DFT results

C vacancy with added 4 H near the interface of SiO2 on the polar faces of 4H-SiC, 3.8 Å into the 4H-SiC from interface 1, the Si face, (0001), of 4H-SiC against SiO2
functional: r2SCAN
remark: one site in one model; this method missed its lab check
relaxed Si-H bond length, charge 0: 1.449 angstrom
harmonic-approximation Si-H stretch wavenumber ν̃ at q = 0: 2464 cm^-1
fundamental Si-H stretch frequency (anharmonic), charge state 0: 2414 cm^-1
harmonic Si-D stretch wavenumber at charge state 0: 1773 cm^-1
Si-D stretch frequency including anharmonicity, defect charge 0: 1747 cm^-1

SiO2 on strained Si0.75Ge0.25(001), lattice-matched in-plane to Si, Si dangling bond (backed by two Si and one Ge, a model of the Pb1 centre) with added H near the interface, 1.0 Å into the Si0.75Ge0.25 from interface 1
functional: r2SCAN
remark: one site in one model; this method missed its lab check
relaxed Si-H bond length, charge 0: 1.474 angstrom
harmonic-approximation Si-H stretch wavenumber ν̃ at q = 0: 2287 cm^-1
fundamental Si-H stretch frequency (anharmonic), charge state 0: 2226 cm^-1
harmonic Si-D stretch wavenumber at charge state 0: 1646 cm^-1
Si-D stretch frequency including anharmonicity, defect charge 0: 1614 cm^-1